First-principles data

AgPuSe2 (P-421m) | r²SCAN+rVV10 | Ag 4d PDOS per atom integrated over occupied states: 9.8 | VBM-referenced center of mass of the occupied Ag 4d partial DOS: -4.06 eV | Pu 6d PDOS per atom integrated over occupied states: 2.1 | Pu 5f PDOS per atom integrated over occupied states: 5.4 | VBM-referenced center of mass of the occupied Pu 5f partial DOS: -0.75 eV | Se 4p PDOS per atom integrated over occupied states: 4.5
Y2Au3InAl4 (P-4m2) | r2SCAN | Im ε_inter at ħω = 0.5 eV: 62 | Im ε_inter at ħω = 0.75 eV: 37 | Im ε_inter at ħω = 1 eV: 23 | Im ε_inter at ħω = 1.25 eV: 16 | Im ε_inter at ħω = 1.5 eV: 13 | Im ε_inter at ħω = 2 eV: 15
AgCrTaS4 (Imma) | r2SCAN | chromium site moment: 2.95 Bohr magnetons | tantalum site moment: 0.22 Bohr magnetons
monoclinic K2PaNp2Se6 (C2/m) | r²SCAN+rVV10 | magnitude of m_s(Pa) with SOC: 0.87 Bohr magnetons | magnitude of m_s(Np) with SOC: 3.55 Bohr magnetons | total spin mag. moment incl. SO coupling: 0.93 μB per formula unit
tetragonal FeIr2Zn (P4/mmm) | r2SCAN | net spin moment: 1.1 μB per atom
Rb3Li2CuF9 (P-3m1) | r2SCAN | nearest-neighbour Cu–F distance: 1.85 Å | nearest-neighbour Li–F distance: 1.85 Å | nearest-neighbour Rb–F distance: 2.91 Å
tetragonal CrRh4CuAl2 (P4/mmm) | r2SCAN | maximum spin moment within an atomic sphere: 2.59 Bohr magnetons
cubic La2AgZn6 (Fm-3m) | r2SCAN | bare conduction-electron plasma energy E_p: 3.46 eV | lowest plasmon excitation energy: 11.99 eV | −ε_1/ε_2 at 633 nm: 0.75 | total solar absorptance of an opaque surface: 34 % | luminous transmittance T_lum for a 10 nm thin film: 28 % | mean interband ε″ (800–2500 nm): 45
SrAgRhF6 (P312) | r2SCAN | calculated lowest direct bandgap: 2.54 eV
PbInO(AsO4) (C2/c) | r²SCAN shifted to the HSE06 gap | index of refraction at 589 nm along a principal axis tilted 6° from a: 2.00 | principal refractive index at 589 nm (axis nearly normal to the ab plane): 2.02 | refractive index along the b axis at 589 nm: 2.06
phenakite (Be2SiO4) | r²SCAN shifted to the HSE06 gap | refractive index at 589 nm (E ⊥ c): 1.63 | refractive index for 589 nm light polarised parallel to the c-axis: 1.64 [expt.: refractive index = 1.654 (phenacite, single crystal, at 589 nm, in the basal plane), refractive index = 1.6692 (phenakite, single crystal, at 589 nm, along c, relative to air)]
monoclinic Rb2KBP2 (C2/c) | r²SCAN+rVV10 | mean Bader atomic volume of rubidium: 29.5 Å³ | mean Bader atomic volume of potassium: 23.6 Å³ | mean Bader atomic volume of boron: 18.2 Å³ | mean Bader atomic volume of phosphorus: 40.7 Å³
tetragonal Y2ScRu5B2 (P4/mbm) | r2SCAN | density of states at the Fermi level: 0.82 per eV per atom
orthorhombic CsCeAuTe3 (Cmcm) | r²SCAN+rVV10 | Cs 5p PDOS per atom integrated over occupied states: 6.0 | VBM-referenced center of mass of the occupied Cs 5p partial DOS: -8.56 eV | Ce 5d PDOS per atom integrated over occupied states: 2.3 | Ce 4f PDOS per atom integrated over occupied states: 1.1 | VBM-referenced center of mass of the occupied Ce 4f partial DOS: -0.71 eV | Au 5d PDOS per atom integrated over occupied states: 9.7
monoclinic CsKNi(CN)4 (C2/c) | r2SCAN | ∂E_g/∂p: -7.6 meV/GPa | calculated band-gap deformation potential dE_g/d ln V: 0.11 eV | calculated direct band gap deformation potential ∂E_g,dir/∂ln V: -0.55 eV | bulk modulus: 14.8 GPa
tetragonal Zr3Ru2In (P4/mmm) | r2SCAN (remark: metallic, and in good metals electrons carry most of the heat) | Pugh's ratio B/G: 2.15 | v_l: 5.08 km/s | transverse sound velocity: 2.72 km/s | v_m: 3.04 km/s | T_D: 339 K | glass limit of κ_lat: 0.82 W/m-K
LaRhC2 (Amm2) | r2SCAN | distance between nearest carbon atoms: 1.34 Å | nearest-neighbour Rh–C distance: 2.12 Å | nearest-neighbour La–C distance: 2.83 Å
tetragonal Ag3Zn12Al (P4/mmm) | r2SCAN | 450 nm reflectance: 78 % | 550 nm reflectance: 85 % | 633 nm reflectance: 88 % | 650 nm reflectance: 88 %
YBiCu2O2Se2 (P4mm) | r2SCAN | V/N: 17 Å3/atom
rhombohedral LaMg3Sb3 (R-3) | r²SCAN+rVV10 | Pugh's ratio B/G: 1.61 | v_l: 4.21 km/s | transverse sound velocity: 2.45 km/s | v_m: 2.72 km/s | T_D: 258 K | glass limit of κ_lat: 0.52 W/m-K
IrCuSn4 (I4/mcm) | r2SCAN | resistivity–mean free path product along the worst axis: 65.6 ×10⁻¹⁶ Ω m²
rhombohedral YCr3(BO3)4 (R32) | r²SCAN+U | average spin moment per Cr atom including induced moments: 3 Bohr magnetons
SrGa2Al6 (P4/mmm) | r2SCAN | mean atoms-in-molecules (AIM) charge on Sr: 1.32 e | mean atoms-in-molecules (AIM) charge on Ga: -1.56 e | mean atoms-in-molecules (AIM) charge on Al: 0.30 e
trigonal ScAlTeO6 (P-31c) | r2SCAN | mean atoms-in-molecules (AIM) charge on Sc: 2.22 e | mean atoms-in-molecules (AIM) charge on Al: 2.59 e | mean atoms-in-molecules (AIM) charge on Te: 3.47 e | mean atoms-in-molecules (AIM) charge on O: -1.38 e
hexagonal TlYSeS (P63mc) | r²SCAN+rVV10 | S 3p PDOS per atom integrated over occupied states: 4.7 | VBM-referenced center of mass of the occupied S 3p partial DOS: -2.71 eV
AgCoF3 (P-1) | r²SCAN+U | mean atoms-in-molecules (AIM) charge on Ag: 0.79 e | mean atoms-in-molecules (AIM) charge on Co: 1.54 e | mean atoms-in-molecules (AIM) charge on F: -0.77 e
Rb2KSn2Cl7 (C2/m) | r²SCAN+rVV10 | m*_DOS (electrons): 2.2 mₑ | effective density of states for electrons at T = 300 K: 8.3e+19 per cm³ | energy offset of the second conduction band from the first: 0.04 eV | effective mass (holes): 1.3 mₑ | density-of-states mass m_d* for holes: 1.6 mₑ | N_v at 300 K: 5.2e+19 per cm³
Ca(VO)2(PO4)2·4H2O (P1) | r²SCAN+U | nearest-neighbour H–O distance: 0.97 Å | nearest-neighbour P–O distance: 1.53 Å | nearest-neighbour V–O distance: 1.59 Å | nearest-neighbour Ca–O distance: 2.39 Å
rhombohedral Cs3Rb4KCl8 (R-3m) | r²SCAN+rVV10 | mean atoms-in-molecules (AIM) charge on Cs: 0.84 e | mean atoms-in-molecules (AIM) charge on Rb: 0.85 e | mean atoms-in-molecules (AIM) charge on K: 0.87 e | mean atoms-in-molecules (AIM) charge on Cl: -0.85 e
monoclinic Rb2NdSmS4 (P2/m) | HSE06 (remark: 4f levels left out) | calculated band gap: 3.1 eV
RaSrCrAmO6 (C2/c) | r²SCAN+U | net spin moment: 0.1 μB per atom
Zr2TeSe2 (C2/c) | r2SCAN | bare conduction-electron plasma energy E_p: 3.27 eV | minimum unscreened plasma energy over polarizations: 2.41 eV | lowest plasmon excitation energy: 18.46 eV | total solar absorptance of an opaque surface: 57 % | luminous transmittance T_lum for a 10 nm thin film: 49 % | hyperbolic bandwidth: 0.00 eV